tetragonal AgNi2Y3 (space group No. 123) | r2SCAN | volume per atom 20.6 Å3/atom
tetragonal VCs3OF5 (space group No. 107) | r2SCAN+U | volume per atom 20.9 Å3/atom